Simulation summary

| crystal | symmetry | case | method | remark | ²⁷Al Fermi contact coupling A_iso [MHz] | ²⁷Al anisotropic hyperfine constant b (A∥ = a + 2b) [MHz] |
|---|---|---|---|---|---|---|
| α-Al2O3 | R-3c | defect pair of interstitial oxygen and interstitial oxygen, charge +1, spin 1/2, about C1 symmetry, nucleus: Al with 6 O at 1.77 to 2.16 Å, 2.85 Å from the atom with the most spin | PBEsol on HSE06 geometries | the isotropic part lacks core polarization | -4.21 | 0.84 |
| wurtzite AlN | P63mc | vacancy of Al next to a vacancy of N, charge -1, spin 1/2, about Cs symmetry, nucleus: Al with 4 N at 1.88 to 1.90 Å, 3.02 Å from the atom with the most spin, mean of 2 alike | PBEsol on HSE06 geometries | the isotropic part lacks core polarization | 6.99 | 0.47 |
| diamond cubic Si | Fd-3m | Al on Si's site next to interstitial Co, charge 0, spin 1, about C3v symmetry, nucleus: Al with 4 Si at 2.38 to 2.47 Å and 1 Co at 2.42 Å, part of the defect, 2.42 Å from the atom with the most spin | PBEsol on HSE06 geometries | the isotropic part lacks core polarization | 2.81 | -3.48 |
| GaN | - | defect pair of an aluminum atom occupying a gallium lattice site and interstitial nitrogen, charge 0, spin 1/2, about C1 symmetry, nucleus: Al with 5 N at 1.85 to 2.15 Å, part of the defect, 1.85 Å from the atom with the most spin | r2SCAN on HSE06 geometries | the isotropic part lacks core polarization | -9.01 | 2.12 |